1. Rb2Fe2Zn4O7 (space group P42/mnm, No. 136): PBE+U formation energy -1.63 eV per atom